Computed values

[r²SCAN on r²SCAN+rVV10 geometries] hydroxylated monoclinic HfO₂ (001) facet with 7.6 μ-OH groups per nm², C atom (in C11H24HfN3; bonded to H, 2 C and Hf; one of 5 alike) of reacted HfCp(NMe2)3 (turned into C11H24HfN3 (with H from the slab, on Hf and O)), coverage 0.95 per nm² (remark: other products may be lower): ground-state Bader charge of C = -0.17 e, net Bader charge of the core-ionized carbon atom, core-hole charge included = -1.29 e, adsorbate's uptake of Bader electrons in response to core ionisation (overstates the charge transfer) = 0.17, spread of the C 1s initial-state shifts across like atoms (highest minus lowest) = 0.12 eV